Simulation summary

When V₂SiO₄ [Fd3̄m, No. 227] is calculated with r2SCAN+U with independent particles and r2SCAN+U's gap, the independent-particle electronic dielectric constant is 4.48, the α(589 nm) is 0.00 per μm and the theoretical maximum solar cell efficiency for a film 30 nm thick is 3.51 %.

When Cu₃Co₃Te₂O₁₂ [R3̄, No. 148] is calculated with r2SCAN+U with independent particles and r2SCAN+U's gap, the independent-particle electronic dielectric constant is 4.83, the α(589 nm) is 3.83 per μm and the theoretical maximum solar cell efficiency for a film 30 nm thick is 6.0 %.

We ran r2SCAN+U with independent particles and r2SCAN+U's gap on Mn₃WO₆ [R3̄, No. 148] and found that its independent-particle electronic dielectric constant is 5.45, its α(589 nm) is 1.30 per μm and its theoretical maximum solar cell efficiency for a film 30 nm thick is 9.6 %.

When Ba₂Cu₃O₅ [Cmmm, No. 65] is calculated with r2SCAN+U with independent particles and r2SCAN+U's gap, the independent-particle electronic dielectric constant is 6.39, the α(589 nm) is 32.87 per μm and the theoretical maximum solar cell efficiency for a film 30 nm thick is 13.5 %.

We ran r2SCAN+U with independent particles and r2SCAN+U's gap on HfVO₄ [P2/c, No. 13] and found that its independent-particle electronic dielectric constant is 6.02, its α(589 nm) is 0.55 per μm and its theoretical maximum solar cell efficiency for a film 30 nm thick is 1.78 %.

We ran r2SCAN+rVV10 with independent particles and HSE06's gap on CuMnInSe₃ [P4̄, No. 81] and found that its independent-particle electronic dielectric constant is 7.49 and its α(589 nm) is 6.00 per μm.

We ran r2SCAN+U with independent particles and r2SCAN+U's gap on CuZnW₂O₈ [P1, No. 1] and found that its independent-particle electronic dielectric constant is 5.96 and its α(589 nm) is 1.52 per μm.

When Mg₂VO₃ [P3̄m1, No. 164] is calculated with r2SCAN+U with independent particles and r2SCAN+U's gap, the independent-particle electronic dielectric constant is 3.84, the α(589 nm) is 0.00 per μm and the theoretical maximum solar cell efficiency for a film 30 nm thick is 0.47 %.

We ran r2SCAN+U with independent particles and r2SCAN+U's gap on AlVO₃ [R3̄, No. 148] and found that its independent-particle electronic dielectric constant is 4.69, its α(589 nm) is 6.10 per μm and its theoretical maximum solar cell efficiency for a film 30 nm thick is 5.3 %.

When CuV₅O₁₂ [C2/m, No. 12] is calculated with r2SCAN+U with independent particles and r2SCAN+U's gap, the independent-particle electronic dielectric constant is 8.27, the α(589 nm) is 10.52 per μm and the theoretical maximum solar cell efficiency for a film 30 nm thick is 1.75 %.